| formula | case | functional | remark | log10(k_rev/s⁻¹) at 250 °C |
|---|---|---|---|---|
| pristine Ru(0001) | reaction Hf(NMe2)4 → C8H23HfN4* + H* (by C-H scission; Hf(NMe2)4 = tetrakis(dimethylamido)hafnium) at a full inhibitor layer of 2,2,6,6-tetramethyl-3,5-heptanedione (enol) (bound by Hthd → C11H19O2* + ½ H2; 1.9 per nm²), 1.57 nm² surface unit cell, gas-phase pressure of 10 Pa | transition-state theory on optB88-vdW//r2SCAN+rVV10 | not checked against measurements; a product has no bond to the surface, and might desorb; with estimated vibrations | 8.4 |